Compound  Case  Method  Energy change of the cation on relaxation from the neutral geometry [eV]  Negative-ion energy change on relaxing from the neutral's geometry [eV]
gaseous Pt(OH)(acac)  name: (acetylacetonato)(hydroxo)platinum  ωB97M-V//ωB97X-D3(BJ)  -0.50  -0.57